Calculated properties

[PBEsol ΔSCF on r2SCAN+rVV10 geometries] Ru(0001) (clean surface), surface Ru atom (bonded to 9 Ru, and to Cl and Al of the adsorbate; level with the adsorbate-free surface's top heavy atom) beside reacted AlMeCl2 (split into CH3AlCl (on Ru) and Cl (on Ru)), coverage 0.99 × 10¹⁴ cm⁻² (remark: its lab check passed, but had no case like this; other products may be lower): Fermi-referenced Ru 3d5/2 XPS binding energy calibrated to a single measured peak = 279.82 eV, ΔBE(Ru 3d5/2) vs. the substrate peak = -0.17 eV